Computed values

formula, space group, method, result, measured
Sr2GeS4, P21, PBE, theoretical band gap 2.50 eV, -
TlOBr, Pmmn, vdW-DF3-opt2, density 7.15 g/cm³; energy relative to the most stable decomposition products -4 meV atom⁻¹, -
Ti2WNi, Fm-3m, r2SCAN, volume 14.5 Å^3/atom, -
Cr3RhN, Pm-3m, PBE, magnetic moment 0.15 Bohr magnetons per atom, -
Ba2AuBi6, Fm-3m, r²SCAN+rVV10, shear modulus 7 GPa; E-modulus 20 GPa, -
Cs2TeF6, P3m1, HSE06, theoretical direct gap E_g^dir 5.88 eV, -
SrNiF6, R-3m, PBE, formation energy per atom -2.43 eV per atom, -
ReO2, P21/c, r2SCAN, density 11.53 g/cm³; cohesive energy (E_coh) 5.96 eV per atom; electronic DOS g(E_F) 0.397 per eV per atom, "ReO2 (orthorhombic, Pbcn): density = 11.4 g/cm³"